Computed values

When the sublimation 1/2 Ga2(C7H13N2)2(Me)4(s) → GaC9H19N2(g) (C7H13N2 has SMILES CC(C)[N-]C1=NCCC1) (P21/c molecular solid, 2 f.u. in each primitive cell, hypothetical packing borrowed from the analogous aluminum compound) is calculated with rev-vdW-DF2 (remark: this method missed its lab check on differences between like compounds; this functional's sublimation energies depend on the pseudopotentials), the vibrationless sublimation energy Δ_subE at 0 K is 118.0 kJ mol⁻¹ and the enthalpy change on sublimation at 298 K is 111.1 kJ mol⁻¹.
When solid Al(thf)Br3 (molecular crystal, space group P21, an ordered model of a disordered crystal) is calculated with r2SCAN-D4//rev-vdW-DF2 (remark: the same calculation in rev-vdW-DF2 missed its lab check on differences between like compounds), the vibrationless sublimation energy Δ_subE at 0 K is 95.2 kJ mol⁻¹, the enthalpy change on sublimation at 298 K is 91.2 kJ mol⁻¹ and the D4 contribution to ΔE_sub (static) is 43.0 kJ mol⁻¹.
We ran r2SCAN+rVV10//rev-vdW-DF2 on solid Al(C9H21Si2)3 (C9H21Si2 has SMILES C[Si](C)(C)C=C[CH-][Si](C)(C)C) (P-1 molecular crystal with 2 formula units in the primitive unit cell) (remark: the same calculation in rev-vdW-DF2 missed its lab check on differences between like compounds) and found that its vibrationless sublimation energy Δ_subE at 0 K is 162.1 kJ mol⁻¹ and its approximate solid-to-gas enthalpy change at 298 K (static energy change − 2RT) is 157.2 kJ mol⁻¹.
We ran r2SCAN+rVV10//rev-vdW-DF2 on solid Zr(C8H9)(C7H7) (C8H9 has SMILES C=CCc1ccc[cH-]1, C7H7 has SMILES C1=CC=C[CH-]C=C1) (molecular crystal, SG P21/c, 4 f.u./primitive cell, disordered structure treated as ordered) (remark: the same calculation in rev-vdW-DF2 missed its lab check on differences between like compounds) and found that its vibrationless sublimation energy Δ_subE at 0 K is 117.9 kJ mol⁻¹ and its approximate solid-to-gas enthalpy change at 298 K (static energy change − 2RT) is 112.9 kJ mol⁻¹.
When solid Al(C2H6Te)Cl3 (C2H6Te has SMILES C[Te]C) (molecular crystal, space group Pbcm, 4 formula units per primitive cell) is calculated with rev-vdW-DF2 (remark: this method missed its lab check on differences between like compounds; this functional's sublimation energies depend on the pseudopotentials), the vibrationless sublimation energy Δ_subE at 0 K is 105.2 kJ mol⁻¹, the enthalpy change on sublimation at 298 K is 99.6 kJ mol⁻¹, the intermolecular cohesive energy (molecules fixed in their crystal conformation) is 120.7 kJ mol⁻¹ and the negative of the intramolecular strain energy in the crystal is -15.5 kJ mol⁻¹.
We ran PBE0-D4//rev-vdW-DF2 on the sublimation In2(CH2SiMe3)4(OiPr)2(s) → In2(CH2SiMe3)4(OiPr)2(g) (CH2SiMe3 has SMILES C[Si](C)(C)[CH2-]) (molecular crystal, space group P-1, 2 formula units per primitive cell) (remark: the same calculation in rev-vdW-DF2 missed its lab check on differences between like compounds) and found that its vibrationless sublimation energy Δ_subE at 0 K is 141.7 kJ mol⁻¹, its approximate solid-to-gas enthalpy change at 298 K (static energy change − 2RT) is 136.7 kJ mol⁻¹ and its D4 contribution to ΔE_sub (static) is 169.0 kJ mol⁻¹.
When the sublimation 1/2 Al2(C2H7N2)2(Me)4(s) → AlC4H13N2(g) (C2H7N2 has SMILES CN(C)[NH-]) (hypothetical P-1 molecular crystal with the packing of its Ga counterpart, primitive cell with Z = 1) is calculated with rev-vdW-DF2 (remark: this method missed its lab check on differences between like compounds; this functional's sublimation energies depend on the pseudopotentials), the vibrationless sublimation energy Δ_subE at 0 K is 157.3 kJ mol⁻¹ and the enthalpy change on sublimation at 298 K is 149.8 kJ mol⁻¹.
We ran rev-vdW-DF2 on the sublimation Ga3(NMe2)3H6(s) → Ga3(NMe2)3H6(g) (P21/c molecular crystal with 4 formula units in the primitive unit cell) (remark: this method missed its lab check on differences between like compounds; this functional's sublimation energies depend on the pseudopotentials) and found that its vibrationless sublimation energy Δ_subE at 0 K is 90.0 kJ mol⁻¹, its enthalpy change on sublimation at 298 K is 86.4 kJ mol⁻¹, its intermolecular cohesive energy (molecules fixed in their crystal conformation) is 92.0 kJ mol⁻¹ and its negative of the intramolecular strain energy in the crystal is -2.0 kJ mol⁻¹.